Calculated properties

compound & symmetry & functional & result \\
\hline
Ho5Ir4Si10 & No. 127 & r2SCAN meta-GGA & states at the Fermi level per eV per atom of its element (Ho 5d) 0.45; states at the Fermi level per eV per atom of its element (Ir 5d) 0.32; states at the Fermi level per eV per atom of its element (Si 3p) 0.23 \\
K2(H2O2)(C2O4) & No. 15 & r2SCAN meta-GGA & energy above hull 317 meV/atom; cohesive energy 4.53 eV/atom; density 2.24 g/cm³ \\
MnTi3S8 & No. 166 & r²SCAN+rVV10 & quadrupole coupling size (Ti) 10.4 MHz; highest NQR line (Ti) 2.21 MHz \\
Ti2MnPdPt2Al2 & P-4m2 & r2SCAN meta-GGA & log moment slope with log volume 1.71; hydrostatic bulk modulus 159 GPa \\
Ag3Zn4Al4 & P-1 & r2SCAN meta-GGA & absorption of a small sphere in water (400 to 700 nm) 9.5 μm²/μm³; absorption of a small sphere in water (700 to 1350 nm) 1.6 μm²/μm³ \\
Co4Si5 & No. 11 & r2SCAN meta-GGA & mean Bader charge (Co) -0.64 e; mean Bader charge (Si) 0.51 e \\
Y3Mg3RhGa2 & P-62m & r2SCAN meta-GGA & electrons per atom (filled shells, Y 4d) 2.1; band centre from the Fermi level (filled shells, Y 4d) -1.53 eV; electrons per atom (filled shells, Rh 4d) 8.8; band centre from the Fermi level (filled shells, Rh 4d) -2.00 eV; electrons per atom (filled shells, Ga 4s) 1.3; band centre from the Fermi level (filled shells, Ga 4s) -6.06 eV \\
Sc4Pt2Ga5 & No. 10 & r2SCAN meta-GGA & reflectance (450 nm) 50 %; reflectance (550 nm) 53 %; reflectance (633 nm) 61 %; reflectance (650 nm) 63 % \\